First-principles data

## Cu2GeTe2Se (Cmc21, orthorhombic)
r2SCAN+rVV10 results
electrons per atom (filled shells, Cu 3d): 9.8
band centre from the Fermi level (filled shells, Cu 3d): -2.60 eV
electrons per atom (filled shells, Ge 4s): 1.5
band centre from the Fermi level (filled shells, Ge 4s): -9.72 eV
electrons per atom (filled shells, Ge 4p): 2.3
electrons per atom (filled shells, Te 5s): 1.8

## Gd2Zr2O7 (P21/c)
HSE results
theoretical band gap: 5.48 eV